{"compound": "InAl4P5", "space_group": "I-4m2", "method": "hybrid DFT (HSE06)", "remark": "doubtful", "me* [m_0]": 0.37}
{"compound": "MgY2Te4", "space_group": "R-3m", "method": "r²SCAN+rVV10+SOC", "me* [m_0]": 0.45}
{"compound": "Ba2HgS2Br2", "space_group": "C2/m", "method": "HISS+SOC", "me* [m_0]": 0.51}
{"compound": "AlIn3S8", "space_group": "Cm", "method": "rVV10", "me* [m_0]": 0.21}